Calculated properties

cubic In1 Pd6 Sn1 (space group Fm-3m) / PBEsol / ΔEf: -0.50 eV atom⁻¹
rhombohedral C4 Ge3 Sn3 (space group R3m) / HSE06 / ΔEf: 0.97 eV atom⁻¹